Calculated properties

Task: estimate the OFR2 result for La2Au4Zn3Cd (C222) (remark: doubtful: it includes the strain energy of another functional's geometry).
Answer: mixing energy relative to LaAu2Zn2 and LaAu2Cd2 in the I4/mmm structure 9.418 meV atom⁻¹